DFT results

In2MoO6 (P42/mnm), Nb on Mo's site; HSE; (0/+1) level relative to the valence band maximum: 0.72 eV; (0/+1) level's depth below the conduction band minimum: 1.60 eV; (-1/0) level relative to the valence band maximum: 0.73 eV; (-1/0) level's depth below the conduction band minimum: 1.58 eV
VO2(M1) (P21/c); r2SCAN+U; ΔH_f: -2.5 eV per atom; vs measured: formation enthalpy = -344 kcal/mol for V2O4 (298 K)
inverse spinel SnZn2O4 (P4_122, tetragonal), Zn_Sn defect; r2SCAN with HSE06 band edges (remark: further charges may be stable); spectral width of the emission at T = 300 K (h⁺ capture, initial q = -2): 0.42 eV
triclinic C24H18CuN2O8 (P-1, triclinic), (101) facet, terminated by OH (out of OH2) over C2OH (out of C3OH), C5O2H3 (out of C5O2NH4) and Cu, from the bulk band edges; HSE; E_vac − E_VBM: 6.4 eV
mitscherlichite (K2CuCl4·2H2O), (101) facet, terminated by H over Cl, from the bulk band edges; HSE; conduction band minimum below the vacuum level: 3.2 eV
tetragonal Ca5Sr4 (I4/mmm, tetragonal), (100) facet, terminated by a half-occupied layer of Sr2Ca over 2 Ca; r²SCAN; work function: 2.7 eV
h-BN (P6_3/mmc, hexagonal), Va_N defect; r2SCAN+rVV10 with HSE06 band edges; zero-phonon line (ZPL) for hole capture at q = 0: 3.21 eV; Franck-Condon shift d_FC for capture of a hole by a center of charge 0: 0.79 eV; mean energy of the phonons coupled to hole capture by a centre of charge 0: 101 meV; lower bound on the Huang–Rhys factor S for hole capture in charge state 0: 7.9; classical hole capture barrier (q = 0): 1.85 eV; luminescence band maximum for radiative capture of a hole by the defect with charge 0: 2.42 eV
SrGa2Ge2O8 (P21/c), Li on Sr's site, in the growth that favours it most; r2SCAN with HSE06 band edges; E_form (E_F at midgap): 2.06 eV